a-Ga-Zn-O (cation ratio Ga:Zn = 1:5), Ga atom (with a share of the trapped electrons; neighbours O at 1.88, 1.90 and 1.91 Å; nearest metal Ga at 2.55 Å; 1.47 Å from the defect) at an O vacancy (charge 0; the missing O was bonded to 2 Ga and 1 Zn; nearest metals Ga at 1.5 Å, Ga at 1.5 Å, Zn at 2.1 Å, Zn at 3.0 Å and Zn at 3.4 Å)
functional: r²SCAN
remark: such values missed their lab check; a learned potential made the glass
⁷¹Ga quadrupolar coupling constant C_Q: -13.6 MHz
electric field gradient asymmetry parameter: 0.78

(110) face of zinc-blende ZnS covered with one H2S per outermost zinc atom, with one in three molecules dissociated into SH and H, band of the rock of CH3 bonded to Si (the highest in wavenumber of 3 such; 3 modes per cell) at the reacting site after the step S-H* + SiMe3(NMe2) → S-SiMe3* + HNMe2, A_cell = 1.2 nm²
functional: r2SCAN+rVV10
remark: the product may have lower forms
mean harmonic wavenumber weighted by IR intensity: 858 1/cm
ω_harm (D in place of H): 724 1/cm

C (space group Fd-3m), Sb on C's site, charge 0, spin 1/2, about C3v symmetry, nucleus: C with 4 C at 1.54 to 1.55 Å, 4.37 Å from the atom with the most spin, mean of 3 alike
functional: HSE06
remark: the cell is far too small for this state
smallest-magnitude principal value of the ¹³C hyperfine tensor: 26.7 MHz
principal ¹³C hyperfine coupling constant of intermediate magnitude: 26.8 MHz
largest-magnitude principal value of the ¹³C hyperfine tensor: 27.0 MHz
core-polarization contribution to the ¹³C isotropic hyperfine coupling constant: 0.78 MHz

CH3C adspecies on the Al termination of NiAl(100)
functional: r2SCAN+rVV10//rev-vdW-DF2
remark: the same calculation in rev-vdW-DF2 missed its lab check; some starts fell apart, so it may be short-lived
ΔE_form (ref. CH4(g) and H2(g)): 1.60 eV

AlP:C (F-43m, N_C = 7.6×10²⁰ cm⁻³, 3.12% of Al sites), periodic charge-neutral doping, pristine r2SCAN lattice constants, SOC not included
functional: LAK on r2SCAN geometries
remark: not checked against measurements; one dopant per cell can't show mixed charge states
number of free carriers each dopant contributes to the host bands: 0.00

a-In-Ga-O (cation ratio In:Ga = 1:5), Ga atom (neighbours O at 1.84, 1.85, 1.87 and 1.89 Å; nearest metal Ga at 3.17 Å; 3.3 Å from the defect) at interstitial H (charge +1; as a hydroxyl; nearest metals Ga at 2.4 Å, Ga at 2.5 Å, Ga at 2.6 Å, Ga at 2.8 Å and Ga at 3.1 Å)
functional: HSE06 on r2SCAN geometries
remark: such values missed their lab check; a learned potential made the glass; includes a lasting rearrangement of the glass
⁷¹Ga quadrupolar coupling constant C_Q: 3.6 MHz
electric field gradient asymmetry parameter: 0.75

Si–N bond cleavage in Si(NH2)3-NH2 (silicon nitride cluster model) via acid hydrolysis with aqueous H3O⁺, associative attack at 1 molar etchant, with 6 more water molecules included explicitly
functional: LC-ωPBE-D3(BJ)/SMD//B3LYP-D4
remark: this method missed its lab check; the change with temperature is unreliable; ωB97M-V's Si-N barriers are far below those from measured etch rates
log10 of the Eyring rate constant per bond (s⁻¹) at 80 °C and 1 M etchant: 6.7
log10 of the Eyring rate constant per bond (s⁻¹) at 160 °C and 1 M etchant: 8.2

cubic boron nitride, B-site Y, neutral charge state
functional: PBEsol (partly with r2SCAN force constants) + T-matrix
remark: not checked against measurements; from a small supercell, whose images affect the defect strongly
lowest frequency of resonant phonon scattering, identified from phase shifts, sharp or broad: 4.5 THz